DFT results

Compound	System	Method	Remark	Result
SiH₂Cl₂* → SiHCl₂* + H* on Cl-precovered Co/Si-terminated CoSi(100) (8.5 Cl/nm²)	periodic surface cell of 1.17 square nanometres	optB88-vdW//rev-vdW-DF2	the same calculation in rev-vdW-DF2 missed its lab check on clean surfaces' barriers; the surface itself rearranges; getting through the layer probably has a higher barrier; the top lies below the separated reactants or products	transition-state energy relative to the separately adsorbed products -0.04 eV
N₂O* → N₂* + O* on EtCp-precovered Mo(110) (2.3 EtCp/nm²)	periodic surface cell of 1.75 square nanometres	rev-vdW-DF2	this method missed its lab check on clean surfaces' barriers	transition-state energy relative to the separately adsorbed products 2.80 eV; TS energy vs. gas-phase reactant -3.12 eV
dissociation step Si₂H₆(ad) → 2 SiH₃(ad) on Ru(0001) initially covered with 1.9 × 10¹⁴ acac per cm²	1.59 nm² cell, acac: acetylacetonate	optB88-vdW//rev-vdW-DF2	the same calculation in rev-vdW-DF2 missed its lab check on clean surfaces' barriers; a bond is so stretched that an adsorbate may be little more than its pieces; the barrier may be too high, as the path starts above the reactants' lowest state; an earlier saddle may be higher	transition-state energy relative to the separately adsorbed products 1.07 eV
the reaction RuCl2* → RuCl* + Cl* on Ru/Si-terminated CsCl-type RuSi(110) precovered with 14.4 Si per nm²	0.97 nm² cell	rev-vdW-DF2	this method missed its lab check on clean surfaces' barriers; an adsorbed state may be short-lived; the surface itself rearranges; the saddle has no imaginary mode on a rigid slab; a lower path, on which other bonds change too, may exist	transition-state energy relative to the separately adsorbed products 1.11 eV
H abstraction from CH₃CH₂I* forming CH₂CH₂I* and H* on Rh(111) functionalized with 1.9 acac per nm²	1.57 nm² cell, acac: acetylacetonate	optB88-vdW//rev-vdW-DF2	the same calculation in rev-vdW-DF2 missed its lab check on clean surfaces' barriers; an adsorbed state may be short-lived	transition-state energy relative to the separately adsorbed products 0.63 eV
the reaction NiCl2* → NiCl* + Cl* on Ni-terminated δ-Ni2Si(100) (axes b < a < c) precovered with 5.7 I per nm²	1.05 nm² cell	rev-vdW-DF2	this method missed its lab check on clean surfaces' barriers; the barrier may be too low, as DFT didn't follow the whole path	transition-state energy relative to the separately adsorbed products 1.10 eV; TS energy vs. gas-phase reactant -2.79 eV; transition-state energy relative to that on the clean surface, both referenced to the gas phase 0.88 eV
the reaction SiH2I2* → SiHI2* + H* on Ni/Si-terminated NiSi(111) precovered with 6.9 Cl per nm²	1.16 nm² cell	rev-vdW-DF2	this method missed its lab check on clean surfaces' barriers; the layer rearranges into a higher form than its reference, and a lower one may exist	transition-state energy relative to the separately adsorbed products 0.52 eV
reaction Cu(dmap)2* → Cu(dmap)* + dmap* on Al-terminated θ-CuAl2(001) precovered with 10.9 O per nm²	1.83 nm² cell, dmap: 1-dimethylamino-2-propoxide	optB88-vdW//rev-vdW-DF2	the same calculation in rev-vdW-DF2 missed its lab check on clean surfaces' barriers; the surface itself rearranges; the layer rearranges into a lower form than its reference; the layer has a lower arrangement that the search missed; the layer rearranges into a higher form than its reference, and a lower one may exist	transition-state energy relative to the separately adsorbed products 2.82 eV
SiH₃Cl* → SiH₂Cl* + H* on I-precovered, Si-terminated TaSi₂(101̄2) (6.5 I/nm²)	periodic surface cell of 1.53 square nanometres	RPBE//rev-vdW-DF2	the surface itself rearranges; an adsorbed state may be short-lived; the barrier may be far too high, as the path may not begin at the reactant's lowest pose; the layer rearranges into a higher form than its reference, and a lower one may exist; the search may have missed a lower arrangement of the layer; getting through the layer probably has a higher barrier	transition-state energy relative to the separately adsorbed products 0.06 eV
reaction NiCl₂* + H* → NiCl* + HCl* on Si-terminated NiSi₂(111) precovered with 7.8 H per nm²	periodic surface cell of 1.15 square nanometres	rev-vdW-DF2	this method missed its lab check on clean surfaces' barriers; an adsorbed state may be short-lived; the layer rearranges into a higher form than its reference, and a lower one may exist	transition-state energy relative to the separately adsorbed products 0.80 eV
the reaction N2O* → NO* + N* on Ir(111) precovered with 1.9 (EtCp) per nm²	1.61 nm² cell	r2SCAN+rVV10//rev-vdW-DF2	the same calculation in rev-vdW-DF2 missed its lab check on clean surfaces' barriers; the layer rearranges into a lower form than its reference	transition-state energy relative to the separately adsorbed products 1.79 eV
reaction NH* + O* → OH* + N* on Si-terminated CoSi2(111) precovered with 9.9 N per nm²	periodic surface cell of 1.12 square nanometres	r2SCAN+rVV10//rev-vdW-DF2	the same calculation in rev-vdW-DF2 missed its lab check on clean surfaces' barriers; the surface itself rearranges; the layer rearranges into a higher form than its reference, and a lower one may exist; the program warned about an electronic state; may include a further rebuilding of the surface	transition-state energy relative to the separately adsorbed products 0.32 eV